Formula; System; Theory; Remark; Result
Ge(100)-(2×1) with two Cl atoms per dimer, one at each end; "surface Ge atom (bonded to 4 Ge; 3.3 Å below the surface's top heavy atom; one of 8 alike)"; HSE06 ΔSCF on r2SCAN+rVV10 geometries; a 3p hole stands in for the 3d one; "Ge 3d5/2 photoelectron peak position on a vacuum-referenced binding-energy scale calibrated with one experimental line 35.30 eV; ΔEB(Ge 3d5/2) relative to the substrate line -0.07 eV"
H-terminated Si0.5Ge0.5(100)-(2×1) (one H per dimer atom); "surface Ge atom (bonded to H and 2 Ge, and to N of the adsorbate; level with the adsorbate-free surface's top heavy atom) beside reacted NF3 (split into F2N (on Ge) and F (on Si)), coverage 0.82 per nm²"; PBEsol ΔSCF on r2SCAN+rVV10 geometries; "one random arrangement of the alloy; a 3p hole stands in for the 3d one; other products may be lower"; "Ge 3d5/2 core-electron binding energy (CEBE) from the adsorbate-free substrate's vacuum level on a scale anchored to one measured line 34.24 eV; ΔEB(Ge 3d5/2) relative to the substrate line 0.56 eV"